Simulation summary

amorphous In-Zn-O with In:Zn = 1:1, In atom (with a share of the trapped electrons; neighbours O at 2.08, 2.14 and 2.23 Å; nearest metal In at 2.83 Å; 1.76 Å from the defect) at an O vacancy (charge 0; the missing O was bonded to 3 In; nearest metals In at 1.8 Å, In at 1.9 Å, In at 2.7 Å, Zn at 3.0 Å and Zn at 3.3 Å) | r²SCAN ΔSCF (remark: not checked against measurements; a learned potential made the glass) | core-level In 3d binding-energy shift (relative to its element's mean in the defect-free film) 0.07 eV
a-InGaZnO4 cooled at a rate of 3 × 10¹² K/s, In atom (with a share of the trapped electrons; neighbours O at 2.13, 2.23, 2.38 and 2.46 Å; nearest metal Ga at 3.14 Å; 3.99 Å from the defect) at interstitial H (charge -1; as a hydroxyl; nearest metals Zn at 2.4 Å, Ga at 2.5 Å, In at 2.6 Å, In at 2.7 Å and Zn at 3.0 Å) | r²SCAN ΔSCF (remark: not checked against measurements; a learned potential made the glass; it may ionize in a larger cell; metals trap two of the electrons, and in HSE06 such forms are almost never as stable as charge +1; includes a lasting rearrangement of the glass; without the cell's charged background, about 0.2 eV higher per unit of positive charge) | core-level In 3d binding-energy shift (relative to its element's mean in the defect-free film) -0.77 eV
amorphous InGaZnO_x (In/Ga/Zn molar ratio 4/2/3), In atom (with a share of the trapped electrons; neighbours O at 2.12, 2.13, 2.13 and 2.14 Å; nearest metal In at 2.89 Å; 2.88 Å from the defect) at interstitial H (charge -1; as a hydroxyl; nearest metals Zn at 2.4 Å, Zn at 2.4 Å, Ga at 2.5 Å, Zn at 2.6 Å and Ga at 2.8 Å) | r²SCAN ΔSCF (remark: not checked against measurements; a learned potential made the glass; it may ionize in a larger cell; metals trap two of the electrons, and in HSE06 such forms are almost never as stable as charge +1; without the cell's charged background, about 0.2 eV higher per unit of positive charge) | core-level In 3d binding-energy shift (relative to its element's mean in the defect-free film) -0.46 eV
amorphous InGaZnO_x (In/Ga/Zn molar ratio 2/1/2), In atom (neighbours O at 2.10, 2.19, 2.22, 2.27 and 2.28 Å; H at 1.89 Å; nearest metal In at 3.24 Å; 1.89 Å from the defect) at an O vacancy holding two H (charge 0; as two H on metals; the missing O was bonded to 2 In and 2 Zn; nearest metals In at 2.2 Å, In at 2.2 Å, Zn at 2.6 Å, Zn at 3.1 Å and In at 3.7 Å) | HSE06 ΔSCF on r²SCAN geometries (remark: not checked against measurements; a learned potential made the glass) | core-level In 3d binding-energy shift (relative to its element's mean in the defect-free film) -0.12 eV
amorphous In-Zn-O with In:Zn = 1:2, metal with a share of the trapped electrons at an O vacancy holding one H (charge -1; with two electrons trapped on metals) | LAK ΔSCF on r²SCAN geometries (remark: not checked against measurements; a learned potential made the glass; without the cell's charged background, about 0.2 eV higher per unit of positive charge; most sites may ionize in a larger cell; most sites are probably less stable than at charge +1) | core-level In 3d binding-energy shift (relative to its element's mean in the defect-free film, mean over 7 sites where that is In) -0.42 eV | core-level In 3d binding-energy shift (relative to its element's mean in the defect-free film, lowest of 7 sites where that is In) -0.71 eV | core-level In 3d binding-energy shift (relative to its element's mean in the defect-free film, highest of 7 sites where that is In) -0.03 eV
amorphous In-Ga-Zn oxide (In:Ga:Zn = 1:1:2), nearest metal to an H on metal at an O vacancy holding two H (charge 0) | HSE06 ΔSCF on r²SCAN geometries (remark: not checked against measurements; a learned potential made the glass; some sites include a lasting rearrangement of the glass) | core-level In 3d binding-energy shift (relative to its element's mean in the defect-free film, mean over 5 sites where that is In) 0.30 eV | core-level In 3d binding-energy shift (relative to its element's mean in the defect-free film, lowest of 5 sites where that is In) 0.12 eV | core-level In 3d binding-energy shift (relative to its element's mean in the defect-free film, highest of 5 sites where that is In) 0.67 eV | scatter (1σ) of the core-level In 3d binding-energy shift (over 5 sites where that is In) 0.22 eV | core-level Zn 2p binding-energy shift (relative to its element's mean in the defect-free film, mean over 4 sites where that is Zn) 0.02 eV | core-level Zn 2p binding-energy shift (relative to its element's mean in the defect-free film, lowest of 4 sites where that is Zn) -0.57 eV
amorphous InGaZnO_x (In/Ga/Zn molar ratio 10/1/1), In atom (neighbours O at 2.08, 2.11, 2.14, 2.14 and 2.20 Å; nearest metal In at 3.15 Å; 2.43 Å from the defect) at an O vacancy (charge +2; the missing O was bonded to 4 In; nearest metals In at 2.3 Å, In at 2.4 Å, In at 2.4 Å, In at 2.8 Å and In at 3.4 Å) | HSE06 ΔSCF on r²SCAN geometries (remark: not checked against measurements; a learned potential made the glass; without the cell's charged background, about 0.2 eV higher per unit of positive charge) | core-level In 3d binding-energy shift (relative to its element's mean in the defect-free film) 0.35 eV
amorphous InGaZnO_x (In/Ga/Zn molar ratio 2/1/1), In atom (with a share of the trapped electrons; neighbours O at 2.03, 2.10 and 2.16 Å; nearest metal Zn at 2.67 Å; 1.83 Å from the defect) at an O vacancy (charge 0; the missing O was bonded to 3 In and 1 Zn; nearest metals Zn at 1.7 Å, In at 1.8 Å, In at 2.2 Å, In at 2.6 Å and Zn at 3.5 Å) | LAK ΔSCF on r²SCAN geometries (remark: not checked against measurements; a learned potential made the glass) | core-level In 3d binding-energy shift (relative to its element's mean in the defect-free film) -0.37 eV